At the r2SCAN+rVV10 level, C24H46Cl2P2Pd (space group P-1, no. 2) shows a mean electron mass of 1.90 electron masses.
According to r²SCAN, Y(ClO4)3 (space group P63/m) has a mean electron mass of 2.30 electron masses.
At the r2SCAN+rVV10 level, NaPmSe2 (space group R-3m) shows a mean electron mass of 0.49 electron masses.
At the r2SCAN+rVV10 level, C22H10Br2F4 (space group P-1) shows a mean electron mass of 9.80 electron masses.
At the r2SCAN+rVV10 level, Ca4SnTe5 (space group I4/mmm, no. 139) shows a mean electron mass of 0.19 electron masses.
At the r²SCAN level, CaGa2SiO6 (space group C2/c, no. 15) shows a mean electron mass of 0.44 electron masses.
According to r2SCAN+rVV10, β-cesium monoantimonide has a mean electron mass of 0.60 electron masses.
At the r2SCAN+rVV10 level, RbAu3S2 (space group P-3m1) shows a mean electron mass of 0.38 electron masses.